Formula, Space group, Theory, Energy of formation [eV/atom]
CuGaTeS, Cc, r2SCAN+rVV10, -0.48